Computed values

La2YO4Cl in P4/mmm | HSE | calculated energy band gap 3.88 eV